{"compound": "TlTeS", "space_group": "P1", "method": "HSE", "HSE06 hole complexity factor": 2.9, "minimum effective mass of holes over all directions at the HSE06 level [m₀]": 0.13, "mh* in the heaviest direction (HSE06) [m₀]": 1.82, "minimum same-k energy spacing between the topmost valence band and the next near the valence band maximum in HSE06 [eV]": 0.32, "assured hole complexity factor calculated with the HSE06 hybrid functional": 2.9, "assured HSE06 hole DOS effective mass [m₀]": 0.68}
{"compound": "AgTmS2", "space_group": "I4_1md", "method": "HSE", "remark": "without spin-orbit coupling", "HSE06 hole complexity factor": 5.7, "minimum effective mass of holes over all directions at the HSE06 level [m₀]": 0.42, "mh* in the heaviest direction (HSE06) [m₀]": 3.14, "minimum same-k energy spacing between the topmost valence band and the next near the valence band maximum in HSE06 [eV]": 0.00, "assured hole complexity factor calculated with the HSE06 hybrid functional": 5.7, "assured HSE06 hole DOS effective mass [m₀]": 1.88}
{"compound": "Cu2InBS4", "space_group": "I-4", "method": "HSE", "HSE06 hole complexity factor": 4.4, "minimum effective mass of holes over all directions at the HSE06 level [m₀]": 1.18, "mh* in the heaviest direction (HSE06) [m₀]": 1.52, "minimum same-k energy spacing between the topmost valence band and the next near the valence band maximum in HSE06 [eV]": 0.01, "assured hole complexity factor calculated with the HSE06 hybrid functional": 2.4, "assured HSE06 hole DOS effective mass [m₀]": 2.21}
{"compound": "cation-ordered orthorhombic TiZnN2", "method": "HSE", "HSE06 hole complexity factor": 5.8, "minimum effective mass of holes over all directions at the HSE06 level [m₀]": 0.71, "mh* in the heaviest direction (HSE06) [m₀]": 7.88, "minimum same-k energy spacing between the topmost valence band and the next near the valence band maximum in HSE06 [eV]": 0.00, "assured hole complexity factor calculated with the HSE06 hybrid functional": 4.9, "assured HSE06 hole DOS effective mass [m₀]": 4.40}
{"compound": "ZnHfN2", "space_group": "P3m1", "method": "HSE", "HSE06 hole complexity factor": 1.1, "minimum effective mass of holes over all directions at the HSE06 level [m₀]": 0.45, "mh* in the heaviest direction (HSE06) [m₀]": 1.69, "minimum same-k energy spacing between the topmost valence band and the next near the valence band maximum in HSE06 [eV]": 0.09, "assured hole complexity factor calculated with the HSE06 hybrid functional": 1.1, "assured HSE06 hole DOS effective mass [m₀]": 0.62}
{"compound": "SnAg3As7", "space_group": "P2_1/m", "method": "HSE", "HSE06 hole complexity factor": 1.8, "minimum effective mass of holes over all directions at the HSE06 level [m₀]": 0.60, "mh* in the heaviest direction (HSE06) [m₀]": 0.98, "minimum same-k energy spacing between the topmost valence band and the next near the valence band maximum in HSE06 [eV]": 0.10, "assured hole complexity factor calculated with the HSE06 hybrid functional": 1.8, "assured HSE06 hole DOS effective mass [m₀]": 1.14}
{"compound": "MgGeP2", "space_group": "I-42d", "method": "HSE", "HSE06 hole complexity factor": 0.9, "minimum effective mass of holes over all directions at the HSE06 level [m₀]": 0.32, "mh* in the heaviest direction (HSE06) [m₀]": 0.56, "minimum same-k energy spacing between the topmost valence band and the next near the valence band maximum in HSE06 [eV]": 0.16, "assured hole complexity factor calculated with the HSE06 hybrid functional": 0.9, "assured HSE06 hole DOS effective mass [m₀]": 0.43}
{"compound": "TlSe-type InTlTe2", "method": "HSE", "HSE06 hole complexity factor": 1.4, "minimum effective mass of holes over all directions at the HSE06 level [m₀]": 0.29, "mh* in the heaviest direction (HSE06) [m₀]": 1.51, "minimum same-k energy spacing between the topmost valence band and the next near the valence band maximum in HSE06 [eV]": 0.62, "assured hole complexity factor calculated with the HSE06 hybrid functional": 1.4, "assured HSE06 hole DOS effective mass [m₀]": 0.50}
{"compound": "sulvanite-type TaCu3Se4", "method": "HSE", "HSE06 hole complexity factor": 2.0, "minimum effective mass of holes over all directions at the HSE06 level [m₀]": 0.73, "mh* in the heaviest direction (HSE06) [m₀]": 0.73, "minimum same-k energy spacing between the topmost valence band and the next near the valence band maximum in HSE06 [eV]": 0.00, "assured hole complexity factor calculated with the HSE06 hybrid functional": 2.0, "assured HSE06 hole DOS effective mass [m₀]": 1.18}
{"compound": "zinc-blende GaP", "space_group": "F-43m", "method": "HSE", "HSE06 hole complexity factor": 2.4, "minimum effective mass of holes over all directions at the HSE06 level [m₀]": 0.50, "mh* in the heaviest direction (HSE06) [m₀]": 0.50, "minimum same-k energy spacing between the topmost valence band and the next near the valence band maximum in HSE06 [eV]": 0.00, "assured hole complexity factor calculated with the HSE06 hybrid functional": 2.4, "assured HSE06 hole DOS effective mass [m₀]": 0.88}
{"compound": "In3AgAs2Te2", "space_group": "P-4m2", "method": "HSE", "HSE06 hole complexity factor": 0.6, "minimum effective mass of holes over all directions at the HSE06 level [m₀]": 0.32, "mh* in the heaviest direction (HSE06) [m₀]": 0.61, "minimum same-k energy spacing between the topmost valence band and the next near the valence band maximum in HSE06 [eV]": 0.12, "assured hole complexity factor calculated with the HSE06 hybrid functional": 0.6, "assured HSE06 hole DOS effective mass [m₀]": 0.27}
{"compound": "In4AuCu3Te8", "space_group": "P1", "method": "HSE", "HSE06 hole complexity factor": 1.3, "minimum effective mass of holes over all directions at the HSE06 level [m₀]": 0.40, "mh* in the heaviest direction (HSE06) [m₀]": 0.43, "minimum same-k energy spacing between the topmost valence band and the next near the valence band maximum in HSE06 [eV]": 0.02, "assured hole complexity factor calculated with the HSE06 hybrid functional": 1.3, "assured HSE06 hole DOS effective mass [m₀]": 0.50}
{"compound": "Al2SbAs", "space_group": "P-4m2", "method": "HSE", "HSE06 hole complexity factor": 0.8, "minimum effective mass of holes over all directions at the HSE06 level [m₀]": 0.34, "mh* in the heaviest direction (HSE06) [m₀]": 0.57, "minimum same-k energy spacing between the topmost valence band and the next near the valence band maximum in HSE06 [eV]": 0.11, "assured hole complexity factor calculated with the HSE06 hybrid functional": 0.8, "assured HSE06 hole DOS effective mass [m₀]": 0.33}
{"compound": "ordered PbTe0.5Se0.5", "space_group": "R-3m", "method": "HSE", "HSE06 hole complexity factor": 2.4, "minimum effective mass of holes over all directions at the HSE06 level [m₀]": 0.07, "mh* in the heaviest direction (HSE06) [m₀]": 0.08, "minimum same-k energy spacing between the topmost valence band and the next near the valence band maximum in HSE06 [eV]": 0.78, "assured hole complexity factor calculated with the HSE06 hybrid functional": 1.0, "assured HSE06 hole DOS effective mass [m₀]": 0.07}
{"compound": "BeHgTe2", "space_group": "I-42d", "method": "HSE", "HSE06 hole complexity factor": 1.4, "minimum effective mass of holes over all directions at the HSE06 level [m₀]": 0.43, "mh* in the heaviest direction (HSE06) [m₀]": 0.46, "minimum same-k energy spacing between the topmost valence band and the next near the valence band maximum in HSE06 [eV]": 0.01, "assured hole complexity factor calculated with the HSE06 hybrid functional": 1.4, "assured HSE06 hole DOS effective mass [m₀]": 0.57}
{"compound": "2H-GaAs", "method": "HSE", "HSE06 hole complexity factor": 0.8, "minimum effective mass of holes over all directions at the HSE06 level [m₀]": 0.30, "mh* in the heaviest direction (HSE06) [m₀]": 0.83, "minimum same-k energy spacing between the topmost valence band and the next near the valence band maximum in HSE06 [eV]": 0.10, "assured hole complexity factor calculated with the HSE06 hybrid functional": 0.8, "assured HSE06 hole DOS effective mass [m₀]": 0.33}
{"compound": "In2GeTe4", "space_group": "I-4", "method": "HSE", "HSE06 hole complexity factor": 2.4, "minimum effective mass of holes over all directions at the HSE06 level [m₀]": 0.78, "mh* in the heaviest direction (HSE06) [m₀]": 1.45, "minimum same-k energy spacing between the topmost valence band and the next near the valence band maximum in HSE06 [eV]": 1.21, "assured hole complexity factor calculated with the HSE06 hybrid functional": 2.4, "assured HSE06 hole DOS effective mass [m₀]": 1.65}
{"compound": "CuLaSe2", "space_group": "P2_1/c", "method": "HSE", "HSE06 hole complexity factor": 1.1, "minimum effective mass of holes over all directions at the HSE06 level [m₀]": 0.23, "mh* in the heaviest direction (HSE06) [m₀]": 0.86, "minimum same-k energy spacing between the topmost valence band and the next near the valence band maximum in HSE06 [eV]": 0.17, "assured hole complexity factor calculated with the HSE06 hybrid functional": 1.1, "assured HSE06 hole DOS effective mass [m₀]": 0.47}
{"compound": "RuPS", "space_group": "P21/c", "method": "HSE", "HSE06 hole complexity factor": 2.1, "minimum effective mass of holes over all directions at the HSE06 level [m₀]": 0.37, "mh* in the heaviest direction (HSE06) [m₀]": 4.76, "minimum same-k energy spacing between the topmost valence band and the next near the valence band maximum in HSE06 [eV]": 0.05, "assured hole complexity factor calculated with the HSE06 hybrid functional": 2.1, "assured HSE06 hole DOS effective mass [m₀]": 1.34}
{"compound": "AgIn3As2Se2", "space_group": "P-4m2", "method": "HSE", "HSE06 hole complexity factor": 0.6, "minimum effective mass of holes over all directions at the HSE06 level [m₀]": 0.53, "mh* in the heaviest direction (HSE06) [m₀]": 0.82, "minimum same-k energy spacing between the topmost valence band and the next near the valence band maximum in HSE06 [eV]": 0.08, "assured hole complexity factor calculated with the HSE06 hybrid functional": 0.6, "assured HSE06 hole DOS effective mass [m₀]": 0.45}
{"compound": "CdCu2GeTe2S2", "space_group": "C2", "method": "HSE", "HSE06 hole complexity factor": 1.0, "minimum effective mass of holes over all directions at the HSE06 level [m₀]": 0.26, "mh* in the heaviest direction (HSE06) [m₀]": 1.19, "minimum same-k energy spacing between the topmost valence band and the next near the valence band maximum in HSE06 [eV]": 0.07, "assured hole complexity factor calculated with the HSE06 hybrid functional": 1.0, "assured HSE06 hole DOS effective mass [m₀]": 0.47}
{"compound": "CdCu2GeTe3Se", "space_group": "Cm", "method": "HSE", "HSE06 hole complexity factor": 1.1, "minimum effective mass of holes over all directions at the HSE06 level [m₀]": 0.24, "mh* in the heaviest direction (HSE06) [m₀]": 0.82, "minimum same-k energy spacing between the topmost valence band and the next near the valence band maximum in HSE06 [eV]": 0.07, "assured hole complexity factor calculated with the HSE06 hybrid functional": 1.1, "assured HSE06 hole DOS effective mass [m₀]": 0.44}
{"compound": "Ag2ZnGeTeS3", "space_group": "Cm", "method": "HSE", "HSE06 hole complexity factor": 6.5, "minimum effective mass of holes over all directions at the HSE06 level [m₀]": 0.33, "mh* in the heaviest direction (HSE06) [m₀]": 10.72, "minimum same-k energy spacing between the topmost valence band and the next near the valence band maximum in HSE06 [eV]": 0.46, "assured hole complexity factor calculated with the HSE06 hybrid functional": 5.4, "assured HSE06 hole DOS effective mass [m₀]": 2.46}
{"compound": "SnCd2SiP4", "space_group": "I-4", "method": "HSE", "HSE06 hole complexity factor": 1.7, "minimum effective mass of holes over all directions at the HSE06 level [m₀]": 0.49, "mh* in the heaviest direction (HSE06) [m₀]": 0.67, "minimum same-k energy spacing between the topmost valence band and the next near the valence band maximum in HSE06 [eV]": 0.04, "assured hole complexity factor calculated with the HSE06 hybrid functional": 1.7, "assured HSE06 hole DOS effective mass [m₀]": 0.84}